When a surface Zr atom (bonded to 6 O, and to F of the adsorbate; 1.4 Å below the adsorbate-free surface's top heavy atom; one of 2 alike) beside intact adsorbed SiF4 on pristine monoclinic ZrO₂(1̄11) (coverage 0.75 per nm²) is calculated with PBEsol ΔSCF on r2SCAN+rVV10 geometries (remark: its lab check passed, but had no case like this; at best metastable, as a reacted form is lower; less sure for a transition metal in a compound), the Zr 3d5/2 CLS relative to the substrate component is 0.17 eV.